Calculated properties

AuCuPt2Sc4 [R-3m, no. 166] by r2SCAN -> quadrupole coupling size (Au) 20.5 MHz, highest NQR line (Au) 10.2 MHz
RbAuP [Cmce] by r²SCAN+rVV10 -> quadrupole coupling size (Au) 929 MHz, highest NQR line (Au) 472 MHz
In2La6Ni [P-62m, no. 189] by r2SCAN -> quadrupole coupling size (In) 272 MHz, highest NQR line (In) 45.3 MHz
Ti2Mn2Ir2ZnAl [P-4m2] by r2SCAN -> quadrupole coupling size (Ir) 58.1 MHz, highest NQR line (Ir) 29.8 MHz
MgHgTe2 [C2/c] by r²SCAN+rVV10 -> quadrupole coupling size (Hg) 537 MHz, highest NQR line (Hg) 269 MHz
Au2La2Sb [P4/mbm, no. 127] by r²SCAN+rVV10 -> quadrupole coupling size (Au) 164 MHz, highest NQR line (Au) 89.6 MHz
HfInNY2 [P4/mmm, no. 123] by r2SCAN -> quadrupole coupling size (N) 1.10 MHz, highest NQR line (N) 0.824 MHz
La3MgIn [C2/m] by r2SCAN -> quadrupole coupling size (In) 235 MHz, highest NQR line (In) 38.5 MHz
TiTaCo2Ir2Zn2 [P-4m2] by r2SCAN -> quadrupole coupling size (Ta) 29.5 MHz, highest NQR line (Ta) 6.11 MHz
Ba2AuS3 [Immm] by r²SCAN+rVV10 -> quadrupole coupling size (Au) 414 MHz, highest NQR line (Au) 219 MHz
MoPt2V [P4/mmm, no. 123] by r2SCAN -> quadrupole coupling size (Mo) 0.428 MHz, highest NQR line (Mo) 0.128 MHz, field gradient Vzz (Pt) -7.59 ×10²¹ V/m², field gradient's asymmetry (Pt) 0.50
Au2IrSc [P4/mmm, no. 123] by r2SCAN -> quadrupole coupling size (Ir) 235 MHz, highest NQR line (Ir) 118 MHz, field gradient Vzz (Au) 16.9 ×10²¹ V/m², field gradient's asymmetry (Au) 0.10, quadrupole coupling size (Au) 223 MHz, highest NQR line (Au) 112 MHz
IrNpO6Sr [P-31c, no. 163] by r²SCAN+U -> quadrupole coupling size (Ir) 528 MHz, highest NQR line (Ir) 265 MHz
AuBaF6 [P-1, no. 2] by r2SCAN -> quadrupole coupling size (Au) 327 MHz, highest NQR line (Au) 164 MHz
Au2F7Na [C2/c, no. 15] by r2SCAN -> quadrupole coupling size (Au) 295 MHz, highest NQR line (Au) 157 MHz
CaAu4Al3 [P4/mmm] by r2SCAN -> quadrupole coupling size (Au) 88.3 MHz, highest NQR line (Au) 44.3 MHz